DFT results

compound; system; method; remark; lg θ_eq for molecular adsorption at 250 °C, with no reactions considered
a-SiO2 (4.1 OH/nm²); "tricarbonyl(1,3-cyclohexadiene)ruthenium adsorbed on a full inhibitor layer of acetic acid (bound by AcOH + OH* → C2H3O2* + H2O; 3.4 per nm²), less one molecule per cell,, 1.45 nm² surface unit cell, gas-phase pressure of 10 Pa"; transition-state theory on r²SCAN+rVV10; "not checked against measurements; one patch of a glass that a learned potential made; the slab has a lower form; with estimated vibrations"; -8.3
a-Al2O3 (7.2 OH/nm²); methanesulfonic acid adsorbed, 1.11 nm² surface unit cell, gas-phase pressure of 10 Pa; transition-state theory on rev-vdW-DF2//r²SCAN+rVV10; "not checked against measurements; one patch of a glass that a learned potential made; the slab has a lower form"; -1.7